Calculated properties

Nb3 Rh1 V2 (Cmmm, No. 65)
functional: r2SCAN meta-GGA
absorptive part of the interband relative permittivity at 0.5 eV: 124
absorptive part of the interband relative permittivity at 0.75 eV: 91
absorptive part of the interband relative permittivity at 1 eV: 62
absorptive part of the interband relative permittivity at 1.25 eV: 50
absorptive part of the interband relative permittivity at 1.5 eV: 39
absorptive part of the interband relative permittivity at 2 eV: 27

Hf3Co2Ru (P4/mmm)
functional: r2SCAN meta-GGA
absorptive part of the interband relative permittivity at 3 eV: 19
absorptive part of the interband relative permittivity at 5 eV: 14

Au1 Hf2 Rh1 (P4/mmm, No. 123)
functional: r2SCAN meta-GGA
absorptive part of the interband relative permittivity at 3 eV: 6.5
absorptive part of the interband relative permittivity at 5 eV: 11

Ni1 Pt1 V6 (Pm-3, No. 200)
functional: r2SCAN meta-GGA
absorptive part of the interband relative permittivity at 0.5 eV: 112
absorptive part of the interband relative permittivity at 0.75 eV: 77
absorptive part of the interband relative permittivity at 1 eV: 59
absorptive part of the interband relative permittivity at 1.25 eV: 59
absorptive part of the interband relative permittivity at 1.5 eV: 55
absorptive part of the interband relative permittivity at 2 eV: 41

Ag1 Au1 Hf1 (I4mm, No. 107)
functional: r2SCAN meta-GGA
absorptive part of the interband relative permittivity at 0.5 eV: 20
absorptive part of the interband relative permittivity at 0.75 eV: 22
absorptive part of the interband relative permittivity at 1 eV: 24
absorptive part of the interband relative permittivity at 1.25 eV: 25
absorptive part of the interband relative permittivity at 1.5 eV: 20
absorptive part of the interband relative permittivity at 2 eV: 19

Sb2 Se1 Y3 (Immm, No. 71)
functional: r2SCAN+rVV10
absorptive part of the interband relative permittivity at 0.5 eV: 5.1
absorptive part of the interband relative permittivity at 0.75 eV: 1.4
absorptive part of the interband relative permittivity at 1 eV: 0.80
absorptive part of the interband relative permittivity at 1.25 eV: 1.5
absorptive part of the interband relative permittivity at 1.5 eV: 3.6
absorptive part of the interband relative permittivity at 2 eV: 6.2

BaPdPt2Si2 (P-3m1)
functional: r2SCAN meta-GGA
absorptive part of the interband relative permittivity at 3 eV: 8.6
absorptive part of the interband relative permittivity at 5 eV: 6.4

ScPtAl4Ge2 (R-3m)
functional: r2SCAN meta-GGA
absorptive part of the interband relative permittivity at 0.5 eV: 13
absorptive part of the interband relative permittivity at 0.75 eV: 19
absorptive part of the interband relative permittivity at 1 eV: 18
absorptive part of the interband relative permittivity at 1.25 eV: 16
absorptive part of the interband relative permittivity at 1.5 eV: 19
absorptive part of the interband relative permittivity at 2 eV: 26

Cu2 Hg1 S2 Sn1 Te2 (Fmm2, No. 42)
functional: r2SCAN+rVV10
absorptive part of the interband relative permittivity at 0.5 eV: 5.0
absorptive part of the interband relative permittivity at 0.75 eV: 5.4
absorptive part of the interband relative permittivity at 1 eV: 5.8
absorptive part of the interband relative permittivity at 1.25 eV: 5.9
absorptive part of the interband relative permittivity at 1.5 eV: 8.2
absorptive part of the interband relative permittivity at 2 eV: 6.2

Ge1 Pu1 Sr1 (P4/nmm, No. 129)
functional: r2SCAN meta-GGA
absorptive part of the interband relative permittivity at 3 eV: 12
absorptive part of the interband relative permittivity at 5 eV: 5.8

CaAu2Bi (Fm-3m)
functional: r2SCAN meta-GGA
absorptive part of the interband relative permittivity at 3 eV: 7.5
absorptive part of the interband relative permittivity at 5 eV: 6.7

Cu3 La2 Rh1 Sb4 (P-4m2, No. 115)
functional: r2SCAN meta-GGA
absorptive part of the interband relative permittivity at 0.5 eV: 66
absorptive part of the interband relative permittivity at 0.75 eV: 40
absorptive part of the interband relative permittivity at 1 eV: 25
absorptive part of the interband relative permittivity at 1.25 eV: 22
absorptive part of the interband relative permittivity at 1.5 eV: 20
absorptive part of the interband relative permittivity at 2 eV: 16